According to HSE06@PBE, monoclinic ordered AlAs0.6Sb0.4 [C2, No. 5] has a calculated energy gap of 1.89 eV.
According to DFT-PBEsol, monoclinic ordered Hf0.5Ti0.5Si2 [Pm, No. 6] has an electronic density of states near the Fermi level (within about 0.4 eV) of 0.282 states/eV per atom.
At the PET-MAD-S 1.6+D3(BJ) (machine-learned potential) level, monoclinic SnPtS4 [C2/m, No. 12] shows a volume of 20.9 A^3/atom.
At the DFT-PBE level, a (11-20)-oriented hexagonal Na2LiSbO4 surface [P-6m2, No. 187] (9.0 Å film) (remark: doubtful: it includes the strain energy of another functional's geometry) shows a surface energy of 0.30 J/m^2.